* PbFe4As10O22 (P-1), -1% biaxial strain in the (001) plane: DFT-HSE06 (remark: not the ground state) calculated band gap 2.52 eV